Simulation summary

| compound | space group | system | method | remark | result |
|---|---|---|---|---|---|
| cubic Y2O3 | #206 | complex formed by fluorine incorporated on the oxygen sublattice and zirconium incorporated on the yttrium sublattice, charge -1, spin 1/2, on the Y site with 6 O at a mean 2.28 Å, about C1 symmetry, nucleus: Y with 6 O at 2.23 to 2.36 Å, 3.76 Å from the atom with the most spin | r2SCAN on HSE06 geometries | - | spin density integrated over the atom's Voronoi cell 0.115 electrons |
| H2 on the Al-terminated (110) surface of γ-TiAl bearing 13.9 N atoms per nm² | - | lateral cell area: 1.37 nm² | r2SCAN+rVV10//rev-vdW-DF2 | the same calculation in rev-vdW-DF2 missed its lab check on clean surfaces; the surface itself rearranges; the layer rearranges into a lower form than its reference; an adsorbed state may be short-lived; the layer has a lower arrangement that the search missed; may include a further rebuilding of the surface; the slab's lower magnetic state isn't used | adsorption energy E_ads (negative = bound) -0.28 eV; change in adsorption energy relative to the clean surface (positive = weaker binding) -0.24 eV |
| a-In-Zn-O (cation ratio In:Zn = 1:5) | - | O atom (bonded to 4 Zn; 3.45 Å from the defect) at an O vacancy (charge +2; the missing O was bonded to 4 Zn; nearest metals Zn at 1.7 Å, Zn at 2.4 Å, Zn at 2.7 Å, Zn at 2.9 Å and In at 3.1 Å) | LAK on r2SCAN geometries | such values missed their lab check; a learned potential made the glass; includes a lasting rearrangement of the glass | ¹⁷O NMR quadrupolar coupling parameter C_Q 1.66 MHz |
| ligand redistribution SiHCl(CH3)2(g) + BH3(g) → SiH2ClCH3(g) + BH2CH3(g) | - | - | ωB97M-V//ωB97X-D3(BJ) | not checked against measurements | ΔrH(298 K) -3.2 kJ/mol; Gibbs free energy change for the reaction at 100 °C and 1 bar -11.5 kJ/mol; Gibbs free energy change for the reaction at 200 °C and 1 bar -13.6 kJ/mol; Gibbs free energy change for the reaction at 300 °C and 1 bar -15.7 kJ/mol; Gibbs free energy change for the reaction at 400 °C and 1 bar -17.6 kJ/mol |
| amorphous multicomponent oxide with In, Ga and Zn cations in a mole ratio of 4:2:3 | - | Ga atom (neighbours O at 1.84 and 1.88 Å; H at 1.56 and 1.67 Å; nearest metal Zn at 2.93 Å; 1.55 Å from the defect) at an O vacancy holding two H (charge 0; as two H on metals; the missing O was bonded to 1 In, 1 Ga and 2 Zn; nearest metals Ga at 1.6 Å, Zn at 1.9 Å, In at 2.5 Å, Zn at 2.7 Å and Zn at 3.4 Å) | r²SCAN | such values missed their lab check; a learned potential made the glass | C_Q(⁷¹Ga) -21.6 MHz; asymmetry parameter of the nuclear quadrupole interaction 0.08 |
| hydroxyl-terminated monoclinic-phase ZrO2(001) carrying 7.5 bridging OH groups per nm², after 1.9 OH groups per nm² were each replaced by one Cl | - | A = 1.07 nm² per surface cell | rev-vdW-DF2//r2SCAN+rVV10 | - | ΔE_vac vs. the unmodified surface (referenced to the potential deep in the slab) 0.62 eV |
| amorphous In-Ga oxide (In:Ga = 2:1) | - | mean spectrum of 64 random O atoms, defect-free, 1 eV broadening, energy scale calibrated to ZnO's measured peak | r2SCAN with half a core hole | such values missed their lab check; a learned potential made the glass | onset energy of the oxygen K-edge NEXAFS spectrum at the 0.25 Mb level 531.72 eV; O K-edge XAS centroid (528–548 eV) 538.65 eV; O K-edge NEXAFS peak position (1st of 2) 533.8 eV; O K-edge XAS peak position (peak 2 of 2) 538.5 eV |
| hexagonal La2O3 | P-3m1 | Hf on La's site next to Si on La's site, charge +2, at a 4-fold site of O, C1 but nearly Cs symmetry, local vibrational mode: the highest of 4 found about its light atoms, mainly a stretch of O-Si | r²SCAN | - | fractional contribution of the defect's silicon atom to the kinetic energy of the mode 0.47; fraction of the mode's kinetic energy on one O atom 1.64 Å from the defect Si atom 0.45; fraction of the mode's kinetic energy on an O atom 1.66 Å from the defect's Si (larger fraction of 2 such atoms) 0.03; fraction of the mode's kinetic energy on an O atom 1.66 Å from the defect's Si (smaller fraction of 2 such atoms) 0.03; angle between the c axis and the displacement of the defect Si atom 65 ° |
| α-cristobalite SiO2(101) with 4.9 single Si-OH groups per nm² | - | reaction O-VOCl2* + H2O → O-VCl2(OH)2* (addition across a double bond; following O-H* + VOCl3 → O-VOCl2* + HCl; the grafted V is bonded to one O of the surface), lateral cell area of 1.63 nm² | transition-state theory on r2SCAN+rVV10 | not checked against measurements | log10 of the number of barrier crossings per second per free site from the gas at 1 Torr, 100 °C -3.0; log10 of the number of barrier crossings per second per free site from the gas at 1 Torr, 200 °C -2.3; log10 of the number of barrier crossings per second per free site from the gas at 1 Torr, 300 °C -1.8; log10 of the number of barrier crossings per second per free site from the gas at 1 Torr, 400 °C -1.5; log k (base 10, s⁻¹) referenced to the adsorbed state, T = 100 °C -1.3; log k (base 10, s⁻¹) referenced to the adsorbed state, T = 200 °C 1.3 |
| conversion of [Sb(OH)3] to [Sb(H3SiO4)(OH)2] in water with uptake of H4SiO4 and release of H2O | - | ligand, in any protonation state: silicate | PBE0-D3(BJ)/SMD//B3LYP-D4 with 12 explicit outer waters | not checked against measurements, and ωB97M-V/SMD's mean absolute error on binding constants is 2.5 log units | log K at 25 °C 0.9 |
| β-Si3N4(0001) with 6.0 NH2 and 6.0 NH per nm² | - | band of the scissor of NH2 bonded to Hf (mixed with the scissor of NH2 bonded to Si; one mode per cell) at the reacting site before the step N-Hf(NH2)(NMe2)2* + NH3 → N-Hf(NH2)2(NMe2)* + HNMe2 (earlier: Hf(NMe2)4 binds at N-H and loses NMe2 as HNMe2, then NH3 replaces the grafted group's NMe2 with NH2, releasing HNMe2), 1.5 nm² cell | PBEsol | not checked against measurements | infrared band strength per cell for out-of-plane polarisation 4.8 km/mol |
| amorphous multicomponent oxide with In, Ga and Zn cations in a mole ratio of 2:3:1 | - | O atom (neighbours Ga at 1.83 Å (which has 4 O), Zn at 1.89 Å (5 O), In at 2.16 Å (5 O); 2.97 Å from the defect) at an O vacancy (charge 0; the missing O was bonded to 2 In and 1 Ga; nearest metals Ga at 1.5 Å, In at 2.4 Å, In at 2.5 Å, Zn at 2.9 Å and Ga at 2.9 Å) | HSE06 ΔSCF on r2SCAN geometries | not checked against measurements; a learned potential made the glass | core-electron binding energy shift ΔCEBE of O 1s from the O mean in the defect-free film -0.78 eV |
| the aqueous cleavage of the Zn-Se bond of Zn(OH)(H2O)2-SeH (a cluster model of ZnSe) by water | - | 3 further explicit waters, in pure water, hydrolysis | r2SCAN-D4/SMD//B3LYP-D4 | this method missed its lab check; the change with temperature is unreliable; the metal has fewer neighbors than in many solids, so may react far more easily than its film; the metal may hold too few waters; ωB97M-V's barriers on metals are below measured ones | common logarithm of the transition-state theory (TST) rate per bond per second in pure water at 80 °C 5.2; common logarithm of the transition-state theory (TST) rate per bond per second in pure water at 160 °C 6.0 |
| zinc-blende ZnS(110), with one H2S for each top Zn, a third of them split into SH and H | - | band of the symmetric S-H stretch of hydrogen-bonded SH2 bonded to Zn (one mode per cell) at the reacting site after the step S-H* + MoO2Cl2 → S-MoO2Cl* + HCl, 1.2 nm² cell | PBEsol | not checked against measurements; the product may have lower forms; rough, from few k-points | sum of the two in-plane components of the infrared intensity per cell 2800 km/mol |
| OH on Se's site in free-standing monolayer GeSe (puckered) | - | - | r2SCAN+rVV10 | - | charge state with the lowest formation energy at midgap EF -1 e |
| ordered In0.25Al0.75As | #215 | ruthenium incorporated on the aluminum sublattice, ordered compound, μi set to the pure elements | HSE06 | a hybrid suits this metal reservoir poorly; not checked against measurements | midgap formation energy 2.57 eV; ground-state defect charge for EF − EV = Eg/2 0.00 e; energy of formation for net charge +1 with the electron chemical potential at the VBM 1.88 eV; energy of formation for net charge 0 with the electron chemical potential at the VBM 2.57 eV; energy of formation for net charge -1 with the electron chemical potential at the VBM 3.97 eV; energy of formation for net charge -2 with the electron chemical potential at the VBM 5.83 eV |
| CCOH on η2-CuAl(001), Al/Cu termination, axes chosen so that b < c < a | - | - | RPBE//rev-vdW-DF2 | the same calculation in rev-vdW-DF2 missed its lab check | formation energy relative to CH4(g), H2O(g) and H2(g) 4.56 eV |
| Nb segregant at the Ti-terminated Ru(0001)/TiN(111) coincidence interface | - | 1 solute per 1.01 nm², 16:13 surface unit cell match, twist angle 13.9°, TiN strain 0.3% and 0.3% | RPBE | the same calculation in r2SCAN missed its lab check; an idealized interface, with no sites tried inside the TiN; the conductor would break within itself first | Rice-Wang change in work of separation per solute atom, solute on the Ru fracture surface (negative if embrittling) -0.28 eV |
| Zr(Hf) substitutional point defect at the 180° domain wall with (010) wall plane in FE orthorhombic Pca2_1 Hf0.5Zr0.5O2 | - | same tetragonal pattern in both domains, no polar-layer offset, cation species alternating by plane along [001], defect charge 0, site (0, 0, 0) of the nonpolar parent cell, wall area per defect 53 Å², wall moving by the shift-inside path (O stays within its cation tetrahedron) | LDA on r2SCAN+rVV10 geometries | not checked against measurements; may be far too low, as this method favours a form midway through the step | energy barrier for the DW to step through the point defect, easy direction of motion 0.052 eV; harder-direction activation barrier for a domain-wall step across the defect 0.084 eV; activation energy for motion of an equal area of pristine domain wall 0.080 eV |
| 4H-SiC(0001), with one OH on each top Si atom | - | recoil ejection of H from the surface, PKA: outermost H with 1 H–O bond to the surface, E_PKA = 6.218 eV, direction: outward normal, cell: 0.98 nm², temperature: 0 K, one trajectory | r2SCAN molecular dynamics | - | magnetic moment from the spin density inside the H's atomic spheres at a simulation time of 1.63 fs 0.00 μB; magnetic moment from the spin density inside the H's atomic spheres at a simulation time of 3.71 fs 0.00 μB; magnetic moment from the spin density inside the H's atomic spheres at a simulation time of 8.23 fs 0.30 μB; magnetic moment from the spin density inside the H's atomic spheres at a simulation time of 16.05 fs 0.38 μB; magnetic moment from the spin density inside the H's atomic spheres at a simulation time of 23.72 fs 0.38 μB; magnetic moment from the spin density inside the H's atomic spheres at a simulation time of 32.22 fs 0.38 μB |
| SiH3CH3* dissociation to CH3* and SiH3* on the Si-terminated NbSi2(10-12) surface at a precoverage of 16.3 F nm⁻² | - | lateral cell area: 1.53 nm² | harmonic transition-state theory on r2SCAN+rVV10//rev-vdW-DF2 | the same calculation in rev-vdW-DF2 missed its lab check on clean surfaces' barriers; the surface itself rearranges; the layer rearranges into a higher form than its reference, and a lower one may exist; the layer has a lower arrangement that the search missed; may include a further rebuilding of the surface; a lower path, on which other bonds change too, may exist | log10 kb (s⁻¹ per site, unit coverages) at 300 °C -25.7 |
| bulk MgF2 | P42/mnm | etch reaction MgF2(s) + iPrOH(g) → MgF(OiPr)(g) + HF(g) | HSE06-D3(BJ)//r2SCAN+rVV10 | only r2SCAN+rVV10 has a lab check's verdict | overall reaction energy, normalised to the number of atoms removed 4.85 eV |
| HCN adsorbed on Al-terminated D023-ZrAl3(110) | - | - | rev-vdW-DF2 | - | change in zero-point vibrational energy (ZPVE) upon adsorption 0.04 eV; Bader net charge Q_ads -2.43 e; adsorption-induced work function shift Δφ for a surface area of 1.47 nm² per adsorbate 0.04 eV; upper end of the adsorbate's harmonic vibrational spectrum 2818 1/cm |
| amorphous In-Ga-Zn oxide (In:Ga:Zn = 2:1:3) | - | O atom (bonded to 2 In and 2 Zn; 2.73 Å from the defect) at an O vacancy with one H 3.7 Å away (charge +1; as H on metal; the missing O was bonded to 3 In and 2 Zn; the metals nearest to the vacant site are Zn at 2.2 Å, In at 2.2 Å, In at 2.3 Å, In at 2.5 Å and Zn at 2.5 Å) | r²SCAN | such values missed their lab check; a learned potential made the glass | ¹⁷O NMR quadrupolar coupling parameter C_Q 2.90 MHz; asymmetry parameter of the nuclear quadrupole interaction 0.86 |
| hydroxylated bixbyite In2O3(111), with 3.4 bridging OH per nm² | - | reaction O-H* + SiCl4 → O-SiCl3* + HCl (first ligand exchange), lateral cell size 1.78 nm² | HSE06-D3(BJ)//r2SCAN+rVV10 | not checked against measurements; includes a rearrangement of the surface | reactant adsorption energy (negative if bound) -1.68 eV |
| MgZnO2:Hf (Pmc2₁, No. 26) with Hf substituting for 3.12% of the Zn (6.6×10²⁰ cm⁻³) | - | ordered alloy phase, periodic dopants in the neutral charge state, undoped r2SCAN lattice vectors, spin-orbit effects omitted | LAK on r2SCAN geometries | not checked against measurements | ΔE on doping of the lowest split VBM level -0.036 eV; lowest-sublevel spectral weight of the split valence band edge Ev 13 %; change in energy with doping of the next-to-lowest level arising from valence band edge splitting 0.007 eV; spectral weight in the next-to-lowest level arising from valence band edge splitting 68 % |
| amorphous Ga-Zn oxide (Ga:Zn = 2:1) | - | O atom (bonded to 1 Ga and 2 Zn; 2.95 Å from the defect) at interstitial H (charge -1; as H on metal; nearest metals Ga at 1.5 Å, Ga at 3.3 Å, Zn at 3.3 Å, Ga at 3.3 Å and Ga at 3.4 Å) | LAK on r2SCAN geometries | such values missed their lab check; a learned potential made the glass; usually not the lowest form at this charge; includes a lasting rearrangement of the glass | ¹⁷O NMR quadrupolar coupling parameter C_Q 4.05 MHz |
| Si3N4 on Si(111) | - | Si atom (bonded to 2 N at 1.76 to 1.79 Å and 2 Si at 2.32 to 2.52 Å; 1.1 Å from the defect's centre; 2.4 Å into the amorphous Si3N4 from the interface) at an N vacancy (charge -1; 2.2 Å into the amorphous Si3N4 from the interface) in a stack | HSE06 ΔSCF | atoms' shifts narrowly missed their lab check; one small model of the interface; the frozen core made Si's shifts 12% too large in test molecules | Si 2p core-level shift relative to the same atom in the defect-free structure -1.27 eV |
| gaseous NClBr2 | - | name: dibromochloroamine | G0W0@ωB97X-D3(BJ)//ωB97X-D3(BJ) | not checked against measurements | binding energy of the occupied level numbered 10 from the HOMO, degenerate sets counted once 21.8 eV; binding energy of the occupied level numbered 11 from the HOMO, degenerate sets counted once 25.2 eV; binding energy of the occupied level numbered 12 from the HOMO, degenerate sets counted once 25.8 eV; binding energy of the occupied level numbered 13 from the HOMO, degenerate sets counted once 30.0 eV |
| Cl_O in amorphous In-Ga oxide (In:Ga = 1:5) | - | site: O, original bonds: O–Ga 1.84 Å, O–Ga 1.84 Å, O–Ga 1.92 Å | r²SCAN | a learned potential made the glass; not checked against measurements; one site in one model; one of its charges may have a lower form; includes a lasting rearrangement of the glass | transition level (+/-) below Ec -0.16 eV |
| amorphous Ga2O3 | - | O atom (bonded to 3 Ga; 3.41 Å from the defect) at an O vacancy (charge +2; the missing O was bonded to 3 Ga; nearest metals Ga at 2.4 Å, Ga at 2.5 Å, Ga at 2.7 Å, Ga at 3.1 Å and Ga at 3.7 Å) | LAK on r2SCAN geometries | such values missed their lab check; a learned potential made the glass; includes a lasting rearrangement of the glass | ¹⁷O NMR quadrupolar coupling parameter C_Q -4.66 MHz |
| isolated In adatom at a close-packed step edge of Ta(110) | - | - | RPBE | - | energy change for attachment to the step from the lower terrace, relative to the terrace site -0.585 eV |